Within HSE06+BSE, In₂ScAlN₄ (R3̄m) is found to have a refractive index at 589 nm with excitons of 2.828.
Within PBEsol+D3(BJ), ZnMg₃Te₄ (P4̄3m) is found to have a mean electronic relative permittivity of 6.382, a long-wavelength refractive index (mean over directions) of 2.526 and a birefringence (extraordinary less ordinary index) of 0.000.
Mg₂RbCsSb₂ (P4mm) was studied in PET-MAD-S 1.6 (machine-learned potential) (remark: without LO-TO splitting), where its top optical phonon equals 254 cm⁻¹.
Within MACE-MPA-0 (machine-learned potential), La2CaAl (P4/mmm) is found to have an elastic constant C44 of 16.47 GPa, a Poisson's ratio (Hill average) of 0.306, a longitudinal speed of sound in a polycrystal of 3.326 km/s, a transverse speed of sound in a polycrystal of 1.758 km/s and an elastic Debye temperature of 180.1 K.
SnCuNi (I4/mmm) (cell parameters taken from AgCuSn) was studied in LDA, where its density of states within about 0.2 eV of the Fermi level equals 0.674 states/eV per atom.
Within AM05, L12 Pt₃Mn (remark: without LO-TO splitting) is found to have a top optical phonon of 213 cm⁻¹.
Within r²SCAN, In₃B₃As₂Sb₄ (P3m1) is found to have an energy of formation of 0.25 eV per atom.
Zr₃Mo₂Ti₃C₈ (P3m1) was studied in BEEF-vdW, where its volume equals 14.4 Å³ per atom.
PbZrP2O8 (P-3m1) was studied in MS-PBEl (remark: doubtful), where its hole mass (harmonic mean over directions) equals 4.675 m_e.
Within GGA-PBEsol, LiGa2Ge (P4/mmm) is found to have a volume of 16.4 Å³ per atom.
Within HSE, AlB2-type zirconium diboride (biaxially strained by -0.5% in the (101̄0) plane) (remark: without LO-TO splitting) is found to have a top optical phonon of 815 cm⁻¹.
CdZn₃SSeTe₂ (Cm) was studied in rev-vdW-DF2, where its calculated smallest direct gap equals 0.643 eV.
Rh₂Ta (Cmcm) was studied in HSE (remark: doubtful: it includes the strain energy of another functional's geometry), where its energy of formation equals -0.64 eV per atom.
Ti2In (Cmcm) (-2.25% biaxial strain in the (001) plane) was studied in HSEsol, where its calculated band gap equals 0.00 eV.
AuCoSr₂N (P4/mmm) was studied in r²SCAN (remark: without LO-TO splitting), where its top optical phonon equals 775 cm⁻¹.
NaLiCdSnS3Se (P1) was studied in r²SCAN (remark: doubtful), where its hole mass (harmonic mean over directions) equals 1.876 m_e.
Within HSE, Li2InGaSe4 (I-4) (at 6 GPa) is found to have a calculated smallest direct gap of 3.208 eV.
CoLi₃O₄ (Cmmm) was studied in r²SCAN (remark: not the ground state; doubtful: the gap is so narrow that the bands may be inverted), where its mean electron mass equals 0.53 electron masses.
Within EAM (force field), Al₆Pt (C2/m) is found to have a bulk modulus of 99 GPa.
Within r²SCAN, Zr₂Ti (P6/mmm) is found to have a density of states within about 0.2 eV of the Fermi level of 1.013 states/eV per atom and a mean Fermi velocity of 2.903 10⁵ m/s.
Within r²SCAN, Sr₂SeTe (R3m) (remark: without LO-TO splitting) is found to have a top optical phonon of 158 cm⁻¹.
AlHf₂C MAX phase (P6₃/mmc) was studied in AM05, where its density of states within about 0.2 eV of the Fermi level equals 0.298 states/eV per atom.
Within HSE, Ga₂TiZn (P4/mmm) is found to have a lowest optical phonon at the zone centre (negative if imaginary) of 152.0 cm⁻¹.
Within EV93, AuAsO₂ (P2₁/m) is found to have a mean electronic relative permittivity of 7.295 and a long-wavelength refractive index (mean over directions) of 2.701.
Within LDA, IrNbTi₂ (P4₂/mmc) (remark: doubtful: it includes the strain energy of another functional's geometry) is found to have an energy of formation of -0.55 eV per atom.
NbTe2Br2 (P-1) was studied in r2SCAN+D3(BJ), where its volume equals 29.5 Å³ per atom.
Within RPA@r2SCAN, Sn₂CaS₃ (P3̄m1) is found to have an energy of formation of -1.12 eV per atom.
Within SevenNet-0 (machine-learned potential), Zn₆CdS₇ (R3m) is found to have an energy of formation of -0.78 eV per atom.
Within r²SCAN, NbVO5 (Ama2) is found to have an energy of formation of -2.63 eV per atom.
BeK₂GeTe₄ (I4̄) (biaxially strained by +2% in the (001) plane) was studied in SOGGA11, where its mean electronic relative permittivity equals 7.045 and its long-wavelength refractive index (mean over directions) equals 2.654.
Within GGA-PBEsol, ZrHf2Ru3 (P4/mmm) is found to have an energy of formation of -0.72 eV per atom.
Within GGA-PBEsol, ZrHfY₂N₂O₄ (C2) is found to have a hole mass (harmonic mean over directions) of 1.049 m_e, a shear modulus (Hill average) of 88.54 GPa, a Young's modulus (Hill average) of 227.8 GPa, a Poisson's ratio (Hill average) of 0.286 and a longitudinal speed of sound in a polycrystal of 6.545 km/s.